Compound, Space group, System, Functional, Remark, Initial-state Y 3d binding-energy shift from the perfect crystal (one atom 4.4 Å from the defect's centre) [eV]
cubic Y2O3, Ia-3, "Al on Y's site next to a vacancy of O, charge +2, on the Y site with 6 O at 2.25 to 2.33 Å", r2SCAN meta-GGA, "such values missed their lab check, which had only other elements", 0.42